First-principles data

compound & system & functional & remark & result \\
\hline
amorphous ternary oxide containing gallium and zinc in a mole ratio of 2 to 1 & metal atom (of those within 4 Å) whose 1s level changes most at an O vacancy (charge +2) & HSE06 ΔSCF on r2SCAN geometries & not checked against measurements; a learned potential made the glass; some sites include a lasting rearrangement of the glass & 1σ spread of the Zn 2p core-level binding-energy shift over 4 sites where that atom is Zn 0.50 eV \\
amorphous ternary oxide containing indium and zinc in a mole ratio of 1 to 1 & nearest metal to an H on metal at interstitial H (charge -1) & LAK ΔSCF on r2SCAN geometries & not checked against measurements; a learned potential made the glass; some sites may ionize in a larger cell; some sites include a lasting rearrangement of the glass; most sites probably have a lower form & 1σ spread of the Zn 2p core-level binding-energy shift over 10 sites where that atom is Zn 0.29 eV \\
amorphous In-Zn oxide (In:Zn = 1:2) & metal with a share of the trapped electrons at interstitial H (charge -1; with two electrons trapped on metals) & HSE06 ΔSCF on r2SCAN geometries & not checked against measurements; a learned potential made the glass; most sites may ionize in a larger cell; most sites are probably less stable than at charge +1 & 1σ spread of the Zn 2p core-level binding-energy shift over 4 sites where that atom is Zn 0.28 eV \\
amorphous In-Ga-Zn-O (In:Ga:Zn = 3:1:1) & random atom, no defects & r2SCAN ΔSCF & not checked against measurements; a learned potential made the glass & dispersion (1 s.d.) of zinc 2p core-level shifts among 8 sites 0.14 eV \\
amorphous ternary oxide containing indium and zinc in a mole ratio of 1 to 3 & nearest metal to an H on metal at an O vacancy holding one H (charge -1; with two electrons trapped on metals) & HSE06 ΔSCF on r2SCAN geometries & not checked against measurements; a learned potential made the glass; most sites may ionize in a larger cell; some sites include a lasting rearrangement of the glass; most sites are probably less stable than at charge +1 & 1σ spread of the Zn 2p core-level binding-energy shift over 8 sites where that atom is Zn 0.30 eV \\
amorphous In-Ga-Zn-O (In:Ga:Zn = 1:1:2) & nearest metal to an H on metal at an O vacancy holding one H (charge -1; with two electrons trapped on metals) & r2SCAN ΔSCF & not checked against measurements; a learned potential made the glass; most sites may ionize in a larger cell; most sites include a lasting rearrangement of the glass; most sites are probably less stable than at charge +1 & 1σ spread of the Zn 2p core-level binding-energy shift over 7 sites where that atom is Zn 0.31 eV \\
amorphous InGaZnO$_4$ with a low mass density of 4.75 g cm⁻³ & metal atom (of those within 4 Å) whose 1s level changes most at interstitial H (charge +1) & r2SCAN ΔSCF & not checked against measurements; a learned potential made the glass; some sites aren't minima in HSE06; some sites include a lasting rearrangement of the glass & 1σ spread of the Zn 2p core-level binding-energy shift over 11 sites where that atom is Zn 0.32 eV \\
amorphous In-Ga-Zn-O (In:Ga:Zn = 4:2:3) & metal with a share of the trapped electrons at an O vacancy holding one H (charge -1; with two electrons trapped on metals) & HSE06 ΔSCF on r2SCAN geometries & not checked against measurements; a learned potential made the glass; most sites may ionize in a larger cell; most sites are probably less stable than at charge +1 & 1σ spread of the Zn 2p core-level binding-energy shift over 4 sites where that atom is Zn 0.23 eV \\
amorphous Ga-Zn oxide (Ga:Zn = 1:5) & nearest metal to an H on metal at an O vacancy holding one H (charge +1) & HSE06 ΔSCF on r2SCAN geometries & not checked against measurements; a learned potential made the glass; some sites include a lasting rearrangement of the glass & 1σ spread of the Zn 2p core-level binding-energy shift over 4 sites where that atom is Zn 0.34 eV \\
amorphous In-Ga-Zn-O (In:Ga:Zn = 5:1:3) & metal atom (of those within 4 Å) whose 1s level changes most at an O vacancy (charge +2) & HSE06 ΔSCF on r2SCAN geometries & not checked against measurements; a learned potential made the glass; most sites include a lasting rearrangement of the glass & 1σ spread of the Zn 2p core-level binding-energy shift over 6 sites where that atom is Zn 0.47 eV \\